- Nb<sub>2</sub>Cu<sub>2</sub>O<sub>7</sub> (C2/m): hybrid DFT (HSE06) largest on-site spin moment 0.770 μB
- Au<sub>2</sub>AsPO<sub>8</sub> (P-4): vdW-DF-cx average electron effective mass 6.59 m₀